{"formula": "(2×1) Si(100) with one chlorine atom chemisorbed on each atom of the surface dimers", "case": "etch step (*Si)2(*SiCl)SiCl + CF2(g) → (*Si)(*SiCl)SiCl-CF2-*Si (CF2 inserting into the Si-Si back bond), simulation box with 1.18 nm² in-plane area", "xc": "HSE06-D3(BJ)//r2SCAN+rVV10", "remark": "its k-points omit Γ, so the gap may be too wide", "theoretical electronic gap of the starting thin slab model, counting surface states [eV]": 1.95, "energy of the highest occupied state of the initial slab, referenced to vacuum [eV]": -6.55, "lowest unoccupied orbital energy of the initial slab on the absolute vacuum scale [eV]": -4.60, "theoretical band gap of the thin slab at the transition state, including surface states [eV]": 1.82, "theoretical HOMO–LUMO gap of the thin slab with the reaction products adsorbed, including surface states [eV]": 2.08}